First-principles data

compound & system & functional & remark & log10 of the rate constant of the reaction from the adsorbed state in s⁻¹ (250 °C) \\
\hline
model native oxide of Mo: a-MoO$_{3}$, 4.1 OH nm⁻² & reaction O-[C4H12NSi]* + HfCl4 → O-HfCl3* + [C4H12NSi]Cl at a full inhibitor layer of bis(dimethylamino)dimethylsilane (bound by SiMe2(NMe2)2 + H* → SiC4H12N* + C2H7N; 2.0 per nm²), cell footprint 1.46 nm², gas pressure set to 10 Pa & transition-state theory on HSE06-D3(BJ)//r²SCAN+rVV10 & not checked against measurements; an unconfirmed saddle; one patch of a glass that a learned potential made; with estimated vibrations & 1.8 \\
amorphous HfO$_{2}$ with 6.7 OH per 100 Å² of surface & reaction O-H* + acetone → O-(acetone·H)*, cell footprint 1.19 nm², gas pressure set to 10 Pa & transition-state theory on rev-vdW-DF2//r²SCAN+rVV10 & this method missed its lab check on sticking probabilities; a lower path may exist; one patch of a glass that a learned potential made; with estimated vibrations & 3.8 \\
amorphous SiO$_{2}$ with 4.1 OH per 100 Å² of surface & reaction [C2H3O2]* + RuCpEt(CO)2 → [C2H3O2]Ru(C5H5)Et(CO)* + CO (RuCpEt(CO)2 = dicarbonyl(cyclopentadienyl)(ethyl)ruthenium) at a full inhibitor layer of acetic acid (bound by AcOH + OH* → C2H3O2* + H2O; 3.4 per nm²), less one molecule per cell,, cell footprint 1.45 nm², gas pressure set to 10 Pa & transition-state theory on rev-vdW-DF2//r²SCAN+rVV10 & not checked against measurements; an unconfirmed saddle; one patch of a glass that a learned potential made; the slab has a lower form; with estimated vibrations & -9.8 \\
clean (0001) surface of ruthenium & reaction Hf(NMe2)4 → Hf(NMe2)3* + NMe2* (Hf(NMe2)4 = tetrakis(dimethylamido)hafnium) at a full inhibitor layer of butyltrihydroxysilane (bound by Si(nBu)(OH)3 → SiC4H11O3* + ½ H2; 5.1 per nm²), less one molecule per cell,, cell footprint 1.57 nm², gas pressure set to 10 Pa & transition-state theory on rev-vdW-DF2//r²SCAN+rVV10 & not checked against measurements; from a constrained structure, not a true saddle; the reference layer relaxed to a lower form; with estimated vibrations & -32.0 \\
bare Cu(110) & reaction Ru(tmm)(CO)3 → Ru(CO)3* + tmm* (Ru(tmm)(CO)3 = tricarbonyl(trimethylenemethane)ruthenium) at a full inhibitor layer of aniline (bound by aniline → C6H6N* + ½ H2; 3.7 per nm²), 1.08 nm² cell, gas at 10 Pa & transition-state theory on optB88-vdW//r²SCAN+rVV10 & not checked against measurements; a surface atom is drawn up, over an unknown barrier; from a constrained structure, not a true saddle; with estimated vibrations & -26.4 \\
amorphous Al$_{2}$O$_{3}$ with 7.2 OH per 100 Å² of surface & reaction O-[C3H9Si]* + MoO2(acac)2 → O-MoO(acac)2(O[C3H9Si])* (MoO2(acac)2 = bis(acetylacetonato)dioxomolybdenum) at a full inhibitor layer of (dimethylamino)trimethylsilane (bound by SiMe3(NMe2) + H* → SiC3H9* + C2H7N; 2.7 per nm²), less one molecule per cell,, cell footprint 1.11 nm², gas pressure set to 10 Pa & transition-state theory on rev-vdW-DF2//r²SCAN+rVV10 & not checked against measurements; an unconfirmed saddle; crowded by its periodic images; one patch of a glass that a learned potential made; the slab has a lower form; with estimated vibrations & -11.8 \\
clean (110) surface of tungsten & reaction Hf(NMe2)4 → Hf(NMe2)3* + NMe2* (Hf(NMe2)4 = tetrakis(dimethylamido)hafnium) at a full inhibitor layer of butyltrihydroxysilane (bound by Si(nBu)(OH)3 → SiC4H11O3* + ½ H2; 5.4 per nm²), less one molecule per cell,, cell footprint 1.48 nm², gas pressure set to 10 Pa & transition-state theory on rev-vdW-DF2//r²SCAN+rVV10 & not checked against measurements; from a constrained structure, not a true saddle; the inhibitors move aside, over an unknown barrier; the reference layer relaxed to a lower form; with estimated vibrations & -46.2 \\
β-Si3N4(0001) with 6.0 OH and 6.0 NH per nm², carrying the product of O-H* + Mo(NtBu)2(NMe2)2 → O-Mo(NtBu)2(NMe2)* + HNMe2 & reaction Mo(NtBu)2(NMe2)* + H2 → MoH(NtBu)(NHtBu)(NMe2)*, 1.50 nm² cell, gas at 10 Pa & transition-state theory on optB88-vdW//r²SCAN+rVV10 & not checked against measurements; a lower path may exist; the precursor's own reaction is doubtful; the slab has a lower form; with estimated vibrations & -4.8 \\
bare TiN(100) & reaction Ru(tmm)(CO)3 → Ru(tmm)(CO)2* + CO* (Ru(tmm)(CO)3 = tricarbonyl(trimethylenemethane)ruthenium) at a full inhibitor layer of methanesulfonic acid (bound by MeSO3H → CH3SO3* + ½ H2; 5.6 per nm²), 1.78 nm² cell, gas at 10 Pa & transition-state theory on optB88-vdW//r²SCAN+rVV10 & not checked against measurements; a surface atom is drawn up, over an unknown barrier; from a constrained structure, not a true saddle; its electronic state is in doubt; with estimated vibrations & -45.7 \\